With LAK on r²SCAN geometries, we obtain for a Zn atom (neighbours O at 1.94, 2.00 and 2.03 Å; nearest metal Zn at 2.74 Å; 2.17 Å from the defect) at an O vacancy holding one H (charge 0; as H on metal; the missing O was bonded to 3 In and 1 Zn; nearest metals In at 1.8 Å, Zn at 2.2 Å, In at 2.5 Å, In at 2.7 Å and In at 2.8 Å) in amorphous InGaZnO4 of low density (5.53 g/cm³) (remark: not checked against measurements; a learned potential made the glass; it may ionize in a larger cell; the isotropic part lacks core polarization; this form is never the stable one in HSE06) an A_iso(⁶⁷Zn) of 248 MHz, a principal value of A(⁶⁷Zn) with the smallest magnitude of 235 MHz, an intermediate-magnitude principal value of the ⁶⁷Zn hyperfine tensor of 239 MHz and a largest-magnitude ⁶⁷Zn A-tensor principal component of 270 MHz. Calculations on a Zn atom (neighbours O at 1.96, 1.97, 2.06 and 2.31 Å; H at 1.73 Å; nearest metal Zn at 2.67 Å; 1.73 Å from the defect) at interstitial H (charge 0; as H on metal; nearest metals Zn at 1.7 Å, Zn at 1.7 Å, Zn at 2.6 Å, Zn at 2.8 Å and Zn at 2.9 Å) in amorphous indium zinc oxide with an atomic In:Zn ratio of 1:5 with r2SCAN (remark: a learned potential made the glass; the isotropic part lacks core polarization; this form is never the stable one in HSE06) yield an A_iso(⁶⁷Zn) of -29.9 MHz, a principal value of A(⁶⁷Zn) with the smallest magnitude of -14.8 MHz, an intermediate-magnitude principal value of the ⁶⁷Zn hyperfine tensor of -33.8 MHz and a largest-magnitude ⁶⁷Zn A-tensor principal component of -41.1 MHz. With HSE06 on r²SCAN geometries, we obtain for a Zn atom (neighbours O at 2.00, 2.06, 2.13 and 2.17 Å; H at 1.85 Å; nearest metal Ga at 3.01 Å; 1.85 Å from the defect) at interstitial H (charge 0; as H on metal; nearest metals Zn at 1.9 Å, Zn at 2.5 Å, Ga at 2.5 Å, Zn at 2.7 Å and Ga at 3.0 Å) in amorphous In-Ga-Zn oxide (In:Ga:Zn = 1:3:2) (remark: a learned potential made the glass; the structure isn't a minimum in HSE06; the isotropic part lacks core polarization; this form is never the stable one in HSE06) an A_iso(⁶⁷Zn) of -12.1 MHz, a principal value of A(⁶⁷Zn) with the smallest magnitude of 3.9 MHz, an intermediate-magnitude principal value of the ⁶⁷Zn hyperfine tensor of -18.0 MHz and a largest-magnitude ⁶⁷Zn A-tensor principal component of -22.3 MHz. With r2SCAN, we obtain for a Zn atom (neighbours O at 1.92, 1.96, 1.97 and 1.98 Å; nearest metal Ga at 2.87 Å; 4.61 Å from the defect) at an O vacancy (charge +1; the missing O was bonded to 3 Ga; nearest metals Ga at 1.6 Å, Ga at 1.9 Å, Ga at 2.1 Å, Zn at 3.2 Å and Ga at 3.2 Å) in amorphous gallium zinc oxide with an atomic Ga:Zn ratio of 2:1 (remark: not checked against measurements; a learned potential made the glass; the isotropic part lacks core polarization; this form is never the stable one in HSE06) an A_iso(⁶⁷Zn) of 9.8 MHz, a principal value of A(⁶⁷Zn) with the smallest magnitude of 8.3 MHz, an intermediate-magnitude principal value of the ⁶⁷Zn hyperfine tensor of 8.9 MHz and a largest-magnitude ⁶⁷Zn A-tensor principal component of 12.4 MHz. With r2SCAN, we obtain for a Zn atom (neighbours O at 1.95, 1.97, 1.98 and 2.00 Å; nearest metal Zn at 2.72 Å; 4.87 Å from the defect) at an O vacancy holding one H (charge 0; as H on metal; the missing O was bonded to 2 Ga and 2 Zn; nearest metals Ga at 1.8 Å, Ga at 1.8 Å, Zn at 2.3 Å, Zn at 2.3 Å and Zn at 3.5 Å) in amorphous gallium zinc oxide with an atomic Ga:Zn ratio of 1:1 (remark: not checked against measurements; a learned potential made the glass; the isotropic part lacks core polarization; this form is never the stable one in HSE06) an A_iso(⁶⁷Zn) of 17.9 MHz, a principal value of A(⁶⁷Zn) with the smallest magnitude of 17.2 MHz, an intermediate-magnitude principal value of the ⁶⁷Zn hyperfine tensor of 17.4 MHz and a largest-magnitude ⁶⁷Zn A-tensor principal component of 19.2 MHz. With LAK on r²SCAN geometries, we obtain for a Zn atom (neighbours O at 1.99, 2.03, 2.05 and 2.07 Å; H at 1.71 Å; nearest metal Zn at 2.91 Å; 1.71 Å from the defect) at interstitial H (charge 0; as H on metal; nearest metals Zn at 1.7 Å, Zn at 1.7 Å, Ga at 2.7 Å, Zn at 3.1 Å and In at 3.2 Å) in a-In–Ga–Zn–O with cation ratio In:Ga:Zn = 1:1:2 (remark: a learned potential made the glass; the structure isn't a minimum in HSE06; the isotropic part lacks core polarization; this form is never the stable one in HSE06) an A_iso(⁶⁷Zn) of -28.8 MHz, a principal value of A(⁶⁷Zn) with the smallest magnitude of -16.0 MHz, an intermediate-magnitude principal value of the ⁶⁷Zn hyperfine tensor of -25.7 MHz and a largest-magnitude ⁶⁷Zn A-tensor principal component of -44.6 MHz. With r2SCAN, we obtain for a Zn atom (neighbours O at 1.93, 1.95, 1.99 and 2.03 Å; nearest metal Zn at 2.75 Å; 4.84 Å from the defect) at an O vacancy (charge +1; the missing O was bonded to 4 Zn; nearest metals Zn at 1.9 Å, Zn at 2.0 Å, Zn at 2.8 Å, Zn at 2.9 Å and Zn at 3.2 Å) in a-In–Ga–Zn–O with cation ratio In:Ga:Zn = 1:3:6 (remark: not checked against measurements; a learned potential made the glass; the isotropic part lacks core polarization; this form is never the stable one in HSE06) an A_iso(⁶⁷Zn) of 10.7 MHz, a principal value of A(⁶⁷Zn) with the smallest magnitude of 10.3 MHz, an intermediate-magnitude principal value of the ⁶⁷Zn hyperfine tensor of 10.3 MHz and a largest-magnitude ⁶⁷Zn A-tensor principal component of 11.7 MHz. Calculations on a Zn atom (neighbours O at 2.00, 2.01, 2.05, 2.07 and 2.30 Å; H at 1.75 Å; nearest metal Ga at 2.99 Å; 1.75 Å from the defect) at interstitial H (charge 0; as H on metal; nearest metals Zn at 1.7 Å, Ga at 2.1 Å, Ga at 2.6 Å, Ga at 2.7 Å and Ga at 3.1 Å) in a-In–Ga–Zn–O with cation ratio In:Ga:Zn = 1:4:1 with HSE06 on r²SCAN geometries (remark: a learned potential made the glass; the isotropic part lacks core polarization; this form is never the stable one in HSE06) yield an A_iso(⁶⁷Zn) of 0.4 MHz, a principal value of A(⁶⁷Zn) with the smallest magnitude of -8.0 MHz, an intermediate-magnitude principal value of the ⁶⁷Zn hyperfine tensor of -12.0 MHz and a largest-magnitude ⁶⁷Zn A-tensor principal component of 21.2 MHz. Calculations on a Zn atom (neighbours O at 1.94, 1.95, 1.96 and 1.97 Å; nearest metal Ga at 2.95 Å; 5.21 Å from the defect) at an O vacancy holding one H (charge 0; as H on metal; the missing O was bonded to 1 Ga and 3 Zn; nearest metals Ga at 2.0 Å, Zn at 2.0 Å, Zn at 2.3 Å, Zn at 2.6 Å and Ga at 3.5 Å) in amorphous gallium zinc oxide with an atomic Ga:Zn ratio of 1:2 with LAK on r²SCAN geometries (remark: not checked against measurements; a learned potential made the glass; the isotropic part lacks core polarization; this form is never the stable one in HSE06) yield an A_iso(⁶⁷Zn) of 19.2 MHz, a principal value of A(⁶⁷Zn) with the smallest magnitude of 18.0 MHz, an intermediate-magnitude principal value of the ⁶⁷Zn hyperfine tensor of 18.2 MHz and a largest-magnitude ⁶⁷Zn A-tensor principal component of 21.4 MHz. With LAK on r²SCAN geometries, we obtain for a Zn atom (neighbours O at 1.92, 1.97, 2.10 and 2.38 Å; H at 1.78 Å; nearest metal Zn at 2.72 Å; 1.78 Å from the defect) at interstitial H (charge 0; as H on metal; nearest metals Zn at 1.8 Å, Ga at 2.6 Å, Zn at 2.8 Å, In at 2.8 Å and In at 3.1 Å) in amorphous In-Ga-Zn oxide (In:Ga:Zn = 4:2:3) (remark: a learned potential made the glass; the structure isn't a minimum in HSE06; the isotropic part lacks core polarization; this form is never the stable one in HSE06) an A_iso(⁶⁷Zn) of 10.9 MHz, a principal value of A(⁶⁷Zn) with the smallest magnitude of -1.9 MHz, an intermediate-magnitude principal value of the ⁶⁷Zn hyperfine tensor of 8.0 MHz and a largest-magnitude ⁶⁷Zn A-tensor principal component of 26.6 MHz. Calculations on a Zn atom (neighbours O at 1.97, 1.98, 1.99 and 2.00 Å; nearest metal Zn at 2.74 Å; 4.61 Å from the defect) at an O vacancy (charge +1; the missing O was bonded to 1 Ga and 2 Zn; nearest metals Ga at 1.8 Å, Zn at 1.9 Å, Zn at 2.0 Å, Zn at 3.2 Å and Ga at 3.2 Å) in amorphous Ga-Zn oxide (Ga:Zn = 1:5) with HSE06 on r²SCAN geometries (remark: not checked against measurements; a learned potential made the glass; the isotropic part lacks core polarization; this form is never the stable one in HSE06) yield an A_iso(⁶⁷Zn) of 10.2 MHz, a principal value of A(⁶⁷Zn) with the smallest magnitude of 9.3 MHz, an intermediate-magnitude principal value of the ⁶⁷Zn hyperfine tensor of 9.4 MHz and a largest-magnitude ⁶⁷Zn A-tensor principal component of 11.9 MHz. Calculations on a Zn atom (neighbours O at 1.94, 1.97 and 2.00 Å; nearest metal Zn at 2.95 Å; 1.91 Å from the defect) with the most spin in its sphere at an O vacancy (charge +1; the missing O was bonded to 4 Zn; nearest metals Zn at 1.8 Å, Zn at 1.9 Å, Zn at 2.0 Å, Zn at 3.0 Å and Zn at 3.3 Å) in a-In–Ga–Zn–O with cation ratio In:Ga:Zn = 1:1:4 with LAK on r²SCAN geometries (remark: not checked against measurements; a learned potential made the glass; it may ionize in a larger cell; the isotropic part lacks core polarization; this form is never the stable one in HSE06) yield an A_iso(⁶⁷Zn) of 441 MHz, a principal value of A(⁶⁷Zn) with the smallest magnitude of 431 MHz, an intermediate-magnitude principal value of the ⁶⁷Zn hyperfine tensor of 432 MHz and a largest-magnitude ⁶⁷Zn A-tensor principal component of 460 MHz. Calculations on a Zn atom (neighbours O at 1.88, 1.95 and 2.03 Å; nearest metal Zn at 2.69 Å; 1.72 Å from the defect) with the most spin in its sphere at an O vacancy (charge +1; the missing O was bonded to 4 Zn; nearest metals Zn at 1.7 Å, Zn at 2.0 Å, Zn at 2.4 Å, Zn at 2.5 Å and Zn at 3.4 Å) in amorphous indium zinc oxide with an atomic In:Zn ratio of 1:3 with HSE06 on r²SCAN geometries (remark: not checked against measurements; a learned potential made the glass; the isotropic part lacks core polarization; this form is never the stable one in HSE06) yield an A_iso(⁶⁷Zn) of 236 MHz, a principal value of A(⁶⁷Zn) with the smallest magnitude of 224 MHz, an intermediate-magnitude principal value of the ⁶⁷Zn hyperfine tensor of 227 MHz and a largest-magnitude ⁶⁷Zn A-tensor principal component of 257 MHz. Calculations on a Zn atom (neighbours O at 1.93, 1.94, 2.05 and 2.05 Å; H at 1.87 Å; nearest metal Zn at 2.85 Å; 1.87 Å from the defect) at interstitial H (charge 0; as H on metal; nearest metals Zn at 1.7 Å, Zn at 1.9 Å, Zn at 2.5 Å, Zn at 3.1 Å and Zn at 3.1 Å) in amorphous indium zinc oxide with an atomic In:Zn ratio of 1:1 with HSE06 on r²SCAN geometries (remark: a learned potential made the glass; the structure isn't a minimum in HSE06; the isotropic part lacks core polarization; this form is never the stable one in HSE06) yield an A_iso(⁶⁷Zn) of -43.8 MHz, a principal value of A(⁶⁷Zn) with the smallest magnitude of -35.6 MHz, an intermediate-magnitude principal value of the ⁶⁷Zn hyperfine tensor of -41.4 MHz and a largest-magnitude ⁶⁷Zn A-tensor principal component of -54.3 MHz. With HSE06 on r²SCAN geometries, we obtain for a Zn atom (neighbours O at 1.87, 1.91 and 2.01 Å; nearest metal Ga at 3.11 Å; 2.41 Å from the defect) at an O vacancy (charge +1; the missing O was bonded to 1 In, 2 Ga and 1 Zn; nearest metals Ga at 1.8 Å, In at 2.4 Å, Ga at 2.4 Å, Zn at 2.4 Å and Ga at 3.5 Å) in amorphous In-Ga-Zn oxide (In:Ga:Zn = 1:2:1) (remark: not checked against measurements; a learned potential made the glass; the isotropic part lacks core polarization; this form is never the stable one in HSE06) an A_iso(⁶⁷Zn) of 13.4 MHz, a principal value of A(⁶⁷Zn) with the smallest magnitude of 11.1 MHz, an intermediate-magnitude principal value of the ⁶⁷Zn hyperfine tensor of 11.9 MHz and a largest-magnitude ⁶⁷Zn A-tensor principal component of 17.2 MHz. With r2SCAN, we obtain for a Zn atom (neighbours O at 1.88, 1.89 and 1.89 Å; nearest metal In at 3.08 Å; 2.48 Å from the defect) at an O vacancy (charge +1; the missing O was bonded to 1 In and 3 Zn; nearest metals In at 2.0 Å, Zn at 2.4 Å, Zn at 2.5 Å, Zn at 2.7 Å and Zn at 3.7 Å) in a-In–Ga–Zn–O with cation ratio In:Ga:Zn = 5:1:6 (remark: not checked against measurements; a learned potential made the glass; the isotropic part lacks core polarization; this form is never the stable one in HSE06) an A_iso(⁶⁷Zn) of -10.0 MHz, a principal value of A(⁶⁷Zn) with the smallest magnitude of -6.9 MHz, an intermediate-magnitude principal value of the ⁶⁷Zn hyperfine tensor of -10.6 MHz and a largest-magnitude ⁶⁷Zn A-tensor principal component of -12.4 MHz. Calculations on a Zn atom (neighbours O at 1.88, 1.90 and 1.97 Å; H at 1.66 Å; nearest metal Zn at 2.77 Å; 1.66 Å from the defect) at interstitial H (charge 0; as H on metal; nearest metals Zn at 1.7 Å, In at 2.2 Å, Zn at 2.3 Å, Zn at 2.7 Å and In at 3.2 Å) in amorphous indium zinc oxide with an atomic In:Zn ratio of 1:2 with HSE06 on r²SCAN geometries (remark: a learned potential made the glass; the structure isn't a minimum in HSE06; the isotropic part lacks core polarization; this form is never the stable one in HSE06) yield an A_iso(⁶⁷Zn) of -58.8 MHz, a principal value of A(⁶⁷Zn) with the smallest magnitude of -32.2 MHz, an intermediate-magnitude principal value of the ⁶⁷Zn hyperfine tensor of -65.6 MHz and a largest-magnitude ⁶⁷Zn A-tensor principal component of -78.7 MHz. With HSE06 on r²SCAN geometries, we obtain for a Zn atom (neighbours O at 1.92, 1.93 and 1.94 Å; nearest metal Zn at 2.89 Å; 2.0 Å from the defect) at an O vacancy (charge +1; the missing O was bonded to 2 In and 2 Zn; nearest metals Zn at 2.0 Å, Zn at 2.0 Å, In at 2.5 Å, In at 2.7 Å and Zn at 2.8 Å) in amorphous In-Ga-Zn oxide (In:Ga:Zn = 5:1:3) (remark: not checked against measurements; a learned potential made the glass; it may ionize in a larger cell; the isotropic part lacks core polarization; this form is never the stable one in HSE06) an A_iso(⁶⁷Zn) of 91.0 MHz, a principal value of A(⁶⁷Zn) with the smallest magnitude of 83.0 MHz, an intermediate-magnitude principal value of the ⁶⁷Zn hyperfine tensor of 86.0 MHz and a largest-magnitude ⁶⁷Zn A-tensor principal component of 103 MHz.